Computed values

According to r²SCAN+rVV10//rev-vdW-DF2, the reaction CH2NCH* → CH2NC* + H* on Al/Cu-terminated η2-CuAl(001) (axes b < c < a) (remark: the same calculation in rev-vdW-DF2 missed its lab check) has a forward barrier E_a,fwd, referenced to the adsorbed reactant of 1.56 eV. According to HSE06-D3(BJ)//r²SCAN+rVV10, the reaction Si-H* + Zr(NMe2)4 → Si-NMe2* + ZrH(NMe2)3 (ligand's swap with surface hydrogen) on Si(100)-(2×1), with one H on each dimer atom (1.18 nm² cell) (remark: not checked against measurements) has an E_a (from the adsorbed state) of 0.68 eV, a relative energy of the TS (separated reactants = 0) of -0.14 eV, a transition-state energy relative to the adsorbed products of 0.67 eV and a largest energy rise from any state to any later state along the reaction coordinate, including product desorption of 1.18 eV. At the r²SCAN level, interstitial O in amorphous In-Ga-O with an In/Ga atomic ratio of 1/1 (where the defect of charge 0 is a peroxide species, first O coordinated to Ga at 1.90 Å and In at 2.18 and 2.53 Å, second to In at 2.13 and 2.43 Å) (remark: a learned potential made the glass; not checked against measurements, and a related check on crystals missed; one site in one model) shows a (0/-2) transition level above the valence band of 0.42 eV. According to binary-encounter-Bethe (BEB) theory on G0W0 levels//ωB97X-D3(BJ), gaseous C2F5 (name: pentafluoroethyl radical) (remark: this method missed its lab check) has a σ_max (total electron-impact ionization) of 8.71 Å². At the optB88-vdW//rev-vdW-DF2 level, SiCl4* dissociation to SiCl3* + Cl* over Si-precovered, Si-terminated tetragonal WSi2(112) (14.5 adatoms/nm²) (lateral cell area: 1.24 nm²) (remark: not checked against measurements; an adsorbed state may be short-lived; the surface itself rearranges; the search may have missed a lower arrangement of the layer) shows a reaction energy with each species adsorbed separately of -2.08 eV. According to rev-vdW-DF2, the reaction HCOOH* + F* → HCOO* + HF* on Ir(100) has a length of the breaking O-H bond in the transition state of 1.21 angstrom, a H-F separation at the saddle point for the nascent bond of 1.17 angstrom, a TS imaginary mode frequency with a frozen slab (absolute value) of 425 cm-1, a net Bader charge of the adsorbate at the transition state of -1.00 e and a ZPE correction to the forward barrier of -0.11 eV. At the HSE06 at r²SCAN's lattice level, P at the Ge position in zinc blende Si0.5Ge0.5 (an ordered alloy, charge +1, Td symmetry, local vibrational mode: the 2nd highest of 2, degenerate, in a phonon gap) (remark: its lab check passed, but had no case like this) shows a harmonic frequency calculated in the 64-atom host supercell with one k-point of 255 cm-1. At the RPBE//r²SCAN+rVV10 level, the removal of one surface atom as NH3(g) on amorphous Si2N2O whose surface holds 1.7 NH2, 3.4 OH and 3.4 NH per nm², following adsorption of 6.8 HCl per nm² (A = 1.18 nm² per surface cell) (remark: not checked against measurements; a rebuilt layer, which a real surface needn't reach; an upper bound; one patch of a glass that a learned potential made; the starting surface has a lower form) shows a ΔE_removal at the most favorable site found, with any ligands drawn from the surface of 1.16 eV. According to RPBE on r²SCAN geometries, interstitial Ga in TiC (Fm-3m) (remark: not checked against measurements; it pushes an atom of C off its site) has a Ga defect formation energy (reference: elemental bulk Ga) of 5.87 eV. According to PBEsol on HSE06 geometries, the complex formed by interstitial F and F at the O position in baddeleyite (ZrO2) (charge +1, spin 1/2, on the O site with 3 Zr at a mean 2.09 Å, about C1 symmetry, nucleus: Zr with 7 O at 2.06 to 2.32 Å and 1 F at 2.18 Å, 2.24 Å from the atom with the most spin) has a quadrupolar coupling constant of ⁹¹Zr of -23.2 MHz and a local spin population from Voronoi analysis of -0.004 electrons. According to PBE0-D3(BJ)/SMD//B3LYP-D4, the aqueous cleavage of the Si-N bond of SiF3-N(SiH3)2 (a cluster model of silicon nitride) by acetic acid (3 extra explicit H2O, [etchant] = 1 M, associative pathway) (remark: this method missed its lab check; the change with temperature is unreliable; another of the molecules may react from a side branch more easily; ωB97M-V's Si-N barriers are far below those from measured etch rates) has a log10 of the Eyring rate constant per bond (s⁻¹) at 80 °C and 1 M etchant of 4.5. At the r²SCAN+rVV10//rev-vdW-DF2 level, the decomposition of SiH3Cl* to SiH2Cl* + H* over silicon-terminated Mo3Si(110) with preadsorbed chlorine (8.9 atoms/nm²) (lateral cell area: 1.35 nm²) (remark: the same calculation in rev-vdW-DF2 missed its lab check on clean surfaces' barriers; the saddle has no imaginary mode on a rigid slab; the layer rearranges into a higher form than its reference, and a lower one may exist; DFT didn't follow the whole path) shows a forward barrier E_a,fwd, referenced to the adsorbed reactant of 1.23 eV, a reverse E_a relative to isolated adsorbed products of 0.56 eV and a transition-state level on the energy profile, with the gas-phase reactant as zero of 0.90 eV.